Computed values

- a-InGaZnO₄ (cooling rate 3 K/ps), Zn atom (bonded to 4 O; 2.84 Å from the defect) at an O vacancy holding two H (charge 0; as two H on metals; the missing O was bonded to 1 In, 1 Ga and 1 Zn; nearest metals Zn at 2.1 Å, In at 2.1 Å, Zn at 2.7 Å, Ga at 3.0 Å and Ga at 3.1 Å): DFT-r2SCAN (remark: not checked against measurements; a learned potential made the glass; with the core hole its sign may differ) initial-state Zn 1s binding energy relative to the average for zinc in the defect-free film -0.03 eV, ΔE_B(Zn 1s, initial state) with respect to the same site in the defect-free cell -0.18 eV